Calculated properties

Task: estimate the r²SCAN result for H interstitial in low-density amorphous InGaZnO₄ (5.24 g/cm³) (charge -1, as a hydroxyl whose O is bonded to Zn at 2.15 Å, In at 2.21 Å, In at 2.31 Å, with the next O 2.83 Å from H) (remark: a learned potential made the glass; this method's wavenumbers just missed their lab check).
Answer: harmonic O-H stretch wavenumber 3744 cm-1, O-H bond length 0.967 Å and Bader charge of H 0.58 e